DFT results

the gas-phase ion-pair formation e⁻ + SnCp(OH) → SnCp⁺ + OH⁻ + e⁻; PBE0-D3(BJ)//ωB97X-D3(BJ) (remark: not checked against measurements); E<sub>th</sub> (thermochemical, 0 K): 7.46 eV
the gas-phase ion-pair formation e⁻ + RuF2Cl → RuF2⁺ + Cl⁻ + e⁻; ωB97M-V//ωB97X-D3(BJ) (remark: not checked against measurements); E<sub>th</sub> (thermochemical, 0 K): 9.13 eV
gas-phase electron–SiHBr<sub>2</sub>I collision process yielding the SiHBrI⁺ fragment ion, a neutral Br atom and 2 free electrons; PBE0-D3(BJ)//ωB97X-D3(BJ) (remark: not checked against measurements); E<sub>th</sub> (thermochemical, 0 K): 11.32 eV
the gas-phase dissociative ionization e⁻ + SiCl4(PMe3) → SiCl3(PMe3) + Cl⁺ + 2 e⁻; B2GP-PLYP-D3(BJ)//ωB97X-D3(BJ) (remark: not checked against measurements); E<sub>th</sub> (thermochemical, 0 K): 17.02 eV
gas-phase DEA channel AgCl(NH<sub>3</sub>) + e⁻ → Ag(NH<sub>3</sub>)⁻ (as loosely bound fragments) + Cl; r2SCAN-D4//ωB97X-D3(BJ) (remark: not checked against measurements); E<sub>th</sub> (thermochemical, 0 K): 3.09 eV
gas-phase dissociative ionization e⁻ + SnMe3(tBu) → SnMe3⁺ + tBu + 2 e⁻; ωB97M-V//ωB97X-D3(BJ) (remark: not checked against measurements); E<sub>th</sub> (thermochemical, 0 K): 8.89 eV
process e⁻ + MnO(OH) → MnO⁻ + OH (DEA, gas phase); r2SCAN-D4//ωB97X-D3(BJ) (remark: not checked against measurements); E<sub>th</sub> (thermochemical, 0 K): 2.34 eV
the gas-phase dissociative ionization e⁻ + Si(NMe2)3(OiPr) → Si(NMe2)2(OiPr)⁺ + NMe2 + 2 e⁻; B2GP-PLYP-D3(BJ)//ωB97X-D3(BJ) (remark: not checked against measurements); E<sub>th</sub> (thermochemical, 0 K): 9.35 eV
gas-phase dissociative ionization e⁻ + TiMe3 → TiMe2⁺ + CH3 + 2 e⁻; PBE0-D3(BJ)//ωB97X-D3(BJ) (remark: not checked against measurements); E<sub>th</sub> (thermochemical, 0 K): 9.35 eV
MoCl(CO)⁻ + CO⁺ ion-pair channel of gas-phase MoCl(CO)<sub>2</sub> under electron impact; CCSD(T)//ωB97X-D3(BJ) (remark: not checked against measurements; a ground state's spin is unsure); E<sub>th</sub> (thermochemical, 0 K): 13.74 eV
gas-phase dissociative electron attachment e⁻ + WCp2H2 → WCp2H + H⁻; PBE0-D3(BJ)//ωB97X-D3(BJ) (remark: not checked against measurements); E<sub>th</sub> (thermochemical, 0 K): 2.43 eV
the gas-phase dissociative ionization e⁻ + S(O)H2 → H2S⁺ + O + 2 e⁻; B2GP-PLYP-D3(BJ)//ωB97X-D3(BJ) (remark: not checked against measurements); E<sub>th</sub> (thermochemical, 0 K): 12.96 eV